Simulation summary

DFT-HSE06 gives a neutral H vacancy in CsKPdH4 in I-4m2 (56-atom cell) a mean outward displacement of first-shell atoms from the defect site of -0.043 Å and a largest host-atom relaxation distance of 0.309 Å.

DFT-r2SCAN predicts that Ni_Ga (q = 0) in MgRuNiGa in F-43m, cubic (32-atom host supercell) has a mean outward displacement of first-shell atoms from the defect site of -0.024 Å and a largest host-atom relaxation distance of 0.035 Å.

DFT-r2SCAN predicts that Vac_Zn (q = 0) (site 6 of 6) in CdHgZn6Te8 in Cm, monoclinic (32-atom host supercell) has a mean outward displacement of first-shell atoms from the defect site of -0.130 Å and a largest host-atom relaxation distance of 0.307 Å.

DFT-r2SCAN predicts that a neutral Ga vacancy (site 2 of 4) in Ga6AsSb5 in R3 (24-atom cell) has a mean outward displacement of first-shell atoms from the defect site of -0.332 Å and a largest host-atom relaxation distance of 0.336 Å.